{"compound": "ordered Cu2NiSi0.5Ge0.5O5", "space_group": "Cm, #8", "method": "r2SCAN+rVV10", "remark": "doubtful: it includes the strain energy of another functional's geometry", "energy of mixing ΔE_mix (reference states: Cu2NiSiO5 and Cu2NiGeO5, both in space group C2/m) [meV/atom]": 1.544}